formula & system & functional & remark & result \\
\hline
In-Ga-Zn oxide (amorphous, 1:1:4 metal atomic ratio) & O vacancy with one H 2.3 Å away (charge 0; as H on metal; the missing O was bonded to 1 In and 3 Zn; the metals nearest to the vacant site are Zn at 1.7 Å, Zn at 1.8 Å, Zn at 1.8 Å, In at 2.3 Å and Ga at 3.6 Å) & r2SCAN & not checked against measurements; a learned potential made the glass; it may ionize in a larger cell; this form is never the stable one in HSE06 & standard deviation of the whole ESR pattern from In, Ga and H hyperfine splittings 14.7 mT; standard deviation of the whole ESR pattern from In, Ga and H hyperfine splittings (without the nucleus that adds most) 8.2 mT; participation ratio of the spin (as a share of a cell of about 160 atoms) 0.076 \\
amorphous GaZnO_x (Ga/Zn = 2/1) & O vacancy with one H 3.0 Å away (charge 0; as H on metal; the missing O was bonded to 2 Ga and 2 Zn; the metals nearest to the vacant site are Ga at 1.9 Å, Zn at 2.1 Å, Ga at 2.1 Å, Zn at 3.2 Å and Ga at 3.2 Å) & r2SCAN & not checked against measurements; a learned potential made the glass; this form is never the stable one in HSE06 & standard deviation of the whole ESR pattern from In, Ga and H hyperfine splittings 92.5 mT; standard deviation of the whole ESR pattern from In, Ga and H hyperfine splittings (without the nucleus that adds most) 3.9 mT; participation ratio of the spin (as a share of a cell of about 170 atoms) 0.034 \\
In-Ga-Zn oxide (amorphous, 1:4:1 metal atomic ratio) & O vacancy holding one H (charge 0; as H on metal; the missing O was bonded to 2 Ga and 1 Zn; nearest metals Ga at 1.8 Å, Ga at 1.9 Å, Zn at 2.1 Å, Zn at 3.5 Å and In at 3.7 Å) & r2SCAN & not checked against measurements; a learned potential made the glass; it may ionize in a larger cell; this form is never the stable one in HSE06 & standard deviation of the whole ESR pattern from In, Ga and H hyperfine splittings 121.0 mT; standard deviation of the whole ESR pattern from In, Ga and H hyperfine splittings (without the nucleus that adds most) 51.4 mT; participation ratio of the spin (as a share of a cell of about 170 atoms) 0.032 \\